Computed values

| Crystal | System | Method | Remark | Result |
|---|---|---|---|---|
| a-InGaZnO<sub>4</sub> | point defect Nb<sub>In</sub>, site average | HSE06 hybrid DFT | this method missed its lab check; a learned potential made the glass; only 1 of 6 sites gave a value | vertical CTL (+1 → +2) vs. VBM 1.87 eV; vertical trap depth below the conduction band edge for q = +1 → +2 0.90 eV |
| amorphous Hf33.33O66.67 (at.%) | C_O center, avg. over sites | HSE06 hybrid DFT | this method missed its lab check; a learned potential made the glass | vertical CTL (+1 → +2) vs. VBM 1.34 eV; vertical trap depth below the conduction band edge for q = +1 → +2 4.28 eV; vertical CTL (+1 → 0) vs. VBM 4.30 eV; vertical trap depth below the conduction band edge for q = +1 → 0 1.31 eV; vertical CTL (0 → +1) vs. VBM 1.47 eV; vertical trap depth below the conduction band edge for q = 0 → +1 4.15 eV |
| amorphous Al40O60 (at.%) | Ir_Al center, avg. over sites | HSE06 hybrid DFT | this method missed its lab check; a learned potential made the glass | vertical CTL (-1 → 0) vs. VBM 1.97 eV; vertical trap depth below the conduction band edge for q = -1 → 0 3.49 eV; vertical CTL (-2 → -1) vs. VBM 2.48 eV; vertical trap depth below the conduction band edge for q = -2 → -1 2.99 eV |
| amorphous Zr33.33O66.67 (at.%) | Al_Zr center, avg. over sites | HSE06 hybrid DFT | this method missed its lab check; a learned potential made the glass | vertical CTL (0 → -1) vs. VBM 2.84 eV; vertical trap depth below the conduction band edge for q = 0 → -1 2.41 eV |